Q: What does r2SCAN give for Ti2CoNi (space group P4/mmm, No. 123)?
A: The formation energy is -0.37 eV/atom.